Calculated properties

monoclinic PtNi3Si4 (space group P2_1/m) by DFT-LDA (remark: doubtful: it includes the strain energy of another functional's geometry) => energy of formation -0.60 eV/atom
orthorhombic NbW2Mo3 (space group Cmmm), (010) slab, thickness t = 19.0 Å by HISS => work function 3.69 eV
trigonal Cs2PbCl6 (space group P-3), neutral point defect O_i, supercell of 27 atoms by HSE => computed widest gap near the Fermi level 2.886 eV, computed gap between filled and empty levels 2.246 eV
TiNbMo2 (space group F-43m), neutral Nb-on-Ti antisite, 32-atom cell, from the pure elements by MS-B86bl (remark: doubtful: it includes the strain energy of another functional's geometry) => defect formation energy -0.16 eV